Calculated properties

C6H17SbN2O5 (space group P-1) by r2SCAN+D3(BJ) → conduction-band effective mass 1.19 m0
vacancy-ordered double perovskite Rb2PtCl6 (space group Fm-3m), under biaxial strain of +1% in the (001) plane by MS-PBEl (remark: doubtful: the result may have an error that comes from the set-up or the analysis) → conduction-band effective mass 0.80 m0
ZnCdTe2 (space group P-4m2), -3% uniaxial strain along [110] by r2SCAN-L → conduction-band effective mass 0.10 m0
ScAuS2 (space group R-3m) by r²SCAN → conduction-band effective mass 0.68 m0
LiRhSe2 (space group P-3m1), under 4 GPa by GGA-PBEsol (remark: doubtful: the gap is so narrow that the bands may be inverted) → conduction-band effective mass 0.55 m0
HfZrMo4O16 (space group C2/m), +3% uniaxial strain along [100], other dimensions held by r²SCAN (remark: doubtful) → conduction-band effective mass 0.95 m0
PbCd6S7 (space group R3m) by r²SCAN → conduction-band effective mass 0.25 m0
HfGeO4 (space group P-4m2) by SCAN → conduction-band effective mass 0.28 m0
double perovskite Cs2NaYbCl6, under biaxial strain of -1.2% in the (001) plane by GGA-PBEsol → conduction-band effective mass 1.09 m0
C6H10INO2 (space group P-1) by LDA → conduction-band effective mass 3.30 m0
C4H9PO4S (space group Pc), +3% [001] uniaxial strain, lateral dimensions fixed by r2SCAN+D3(BJ) (remark: doubtful) → conduction-band effective mass 3.43 m0
Ca2AuO2Cl (space group R-3m), under biaxial strain of +1% in the (0001) plane by MS0 → conduction-band effective mass 0.54 m0
ZnGa3AsTe4 (space group P1), on the lattice of ZnIn3AsTe4 by AK13 → conduction-band effective mass 0.22 m0
Y2Si2O7 (space group Fd-3m), +1% [110] uniaxial strain, lateral dimensions fixed by mTASK (remark: doubtful) → conduction-band effective mass 1.45 m0
β-CuCNS (space group P63mc), uniaxial [1-100] strain of -0.8% by GLLB-SC (remark: doubtful) → conduction-band effective mass 0.83 m0
Rb2KAg3Sb2 (space group R-3m), under biaxial strain of +2% in the (10-10) plane by mBJ → conduction-band effective mass 0.40 m0